Calculated properties

Q: What does HSE03 give for ordered SrSe0.25S0.75 (Pm-3m) (remark: doubtful: it includes the strain energy of another functional's geometry)?
A: The energy of mixing from SrSe and SrS in the Fm-3m structure is 11.25 meV/atom.

Task: estimate the PET-OMat-S+D3(BJ) (machine-learned potential) result for ordered SrSe0.5S0.5 (P4/mmm).
Answer: energy of mixing from SrSe and SrS in the Fm-3m structure 14.74 meV/atom